DFT results

| formula | system | theory | remark | orders of magnitude by which uptake on W(110) is faster than on SiO2 at 150 °C | orders of magnitude by which uptake on W(110) is faster than on SiO2 at 250 °C |
|---|---|---|---|---|---|
| bare W(110) versus amorphous SiO2 with 4.1 OH per nm² | initial uptake of HfCl4 after the inhibitor iodoethane (100 Pa; a layer with a one-molecule gap in each cell wherever it stays), precursor at 10 Pa | transition-state theory on rev-vdW-DF2//r2SCAN+rVV10 (no better than guessing on published processes) | this method missed its lab check on sticking probabilities; first steps on ideal surfaces, not a film's selectivity; one patch of a glass that a learned potential made; the slab has a lower form; this approach missed its lab check on selectivity; uptake on W(110) may be too high | 0.1 | 0.2 |